DFT results

DFT-HSE06 predicts that monoclinic AlGa$_{2}$N$_{3}$ [No. 9] has a lattice parameter a of 9.467 Å, a lattice constant b of 5.467 Å and a cell parameter along the c axis of 6.011 Å. DFT-HSE06 predicts that cubic Ni$_{3}$Sb [No. 221] has a calculated bandgap energy of 0.00 eV. DFT-HSE06 gives a tetragonal CdF$_{4}$Rb$_{2}$(001) slab [No. 139] (13.8 Å thick film) a calculated bandgap energy of 5.84 eV. DFT (LDA) predicts that a tetragonal Mo$_{2}$Ti(110) slab [No. 139] (11.0 Å thick film) (remark: doubtful: it includes the strain energy of another functional's geometry) has a surface energy γ of 2.83 J m-2. DFT-HSE06 predicts that a monoclinic BrF$_{2}$HgRb(010) slab [No. 11] (9.7 Å thick film) has an electron affinity of 3.34 eV. DFT (LDA) predicts that tetragonal AgMgRbTe$_{2}$ [No. 119] (remark: doubtful) has a hole effective mass (harmonic mean over directions) of 0.888 m₀. DFT-PBEsol predicts that Mo$_\text{In}$ in Ni3Sn-type InNi$_{3}$ (sublattice concentration 1/6) has a lattice parameter a of 5.213 Å, a cell parameter along the c axis of 4.173 Å, a doped-site bond distance d$_{avg}$, averaged over the 12 nearest neighbours of 2.547 Å and a change in cell volume per atom of -1.779 %. r2SCAN+SOC gives monoclinic Hf$_{3}$NiSi$_{3}$ [No. 12] a density of states within about 0.4 eV of the Fermi energy of 0.414 states/eV per atom. DFT-HSE06 predicts that the (001) surface of IrSbAs [P21/c] (8.8 Å film) has a calculated bandgap energy of 0.00 eV. Experimentally, bulk IrSbAs (phase not stated) has a band gap of 0.4 eV (ceramic, approximate thermal gap, sintered sample, data up to 800 K, resistivity versus temperature). r2SCAN+D3(BJ) gives Pt$_\text{Ta}$ (site 1 of 2) in 6R-tantalum disulphide [No. 160] (sublattice concentration 1/8) a substitution energy E$_{sub}$ of 3.18 eV. DFT (LDA) gives RbMgP [P4/nmm] a hole effective mass (harmonic mean over directions) of 0.707 m₀. AM05 gives Re$_\text{Mg}$ in α-dimagnesium tricarbide (sublattice concentration 1/16) (remark: doubtful: it includes the strain energy of another functional's geometry) a substitution energy E$_{sub}$ of 4.07 eV.